formula  space group  case  method  remark  result
Zn$_{2}$Cr$_{3}$GaSe$_{8}$  R-3m, no. 166  neutral V$_{Zn}$, 28-atom supercell  GGA-PBEsol  not the ground state; doubtful: the moment doesn't fit the electron count, so bands are partly filled on this k-mesh  net spin magnetic moment per cell 16.2 μ_B; maximum site-projected spin moment 2.787 μ_B
ZrNi$_{2}$Sn  P6$_{3}$/mmc, no. 194  (10-10) slab, 11.0 Å thick film  MACE-MPA-0 (machine-learned potential)  -  surface energy σ 1.98 J/m^2
Hf2Zr2N3  P-1  C substituting for N (next to 2 Hf and 4 Zr), 1 in 12  r²SCAN  -  lattice constant a 3.253 Å; lattice constant b 5.548 Å; c-axis lattice parameter 5.646 Å; ⟨d⟩ from the doped site to its 6 NNs 2.280 Å; relative change in volume per atom 0.690 %
Sr$_{2}$Ba$_{3}$CdPb$_{2}$Te$_{8}$  C2/m, no. 12  -  SevenNet-l3i5 (machine-learned potential)  doubtful: the cell and its end members may not have kept one structure  mixing enthalpy with respect to P2/m SrBa$_{2}$PbTe$_{4}$ and P2/m SrCd$_{2}$PbTe$_{4}$ 22.86 meV per atom